Computed values

When InAl2N3 (Cmc2_1, no. 36) is calculated with HSE06, the lattice thermal conductivity along a at 300 K by the Boltzmann equation in HSE06 is 65.69 W/(m K), the lattice thermal conductivity along b at 300 K by the Boltzmann equation in HSE06 is 68.10 W/(m K), the lattice thermal conductivity along c at 300 K by the Boltzmann equation in HSE06 is 68.44 W/(m K), the free path beyond which half of the heat is carried at 300 K by the Boltzmann equation in HSE06 is 819.9 nm, the mean lattice thermal conductivity with one isotope of each element at 300 K by the Boltzmann equation in HSE06 is 67.61 W/(m K) and the share of the heat-carrying phonons' scattering that is by four-phonon collisions at 300 K by the Boltzmann equation in HSE06 is 2.6 %.
When Zr2TiN (P63/mmc) is calculated with G₀W₀@r2SCAN, the lifetime of electrons at 2 eV by G0W0 is 3.0 fs, the inelastic mean free path of electrons at 2 eV by G0W0 is 1.0 nm, the inelastic mean free path of electrons at 5 eV by G0W0 is 0.47 nm, the lifetime of holes at 2 eV by G0W0 is 1.9 fs and the inelastic mean free path of holes at 2 eV by G0W0 is 0.5 nm.
When pyroxene-type BiGaO3 is calculated with HSE06 with independent particles, at long wavelengths, the long-wave birefringence by independent particles on HSE06's bands is 0.078 and the long-wave refractive index by independent particles on HSE06's bands is 2.08.
We ran vdW-DF-cx on PtTe (R-3m, no. 166) and found that its density is 11.86 g/cm³, its energy above competing phases is -1 meV/atom and its states at Fermi level is 0.48 per eV per atom.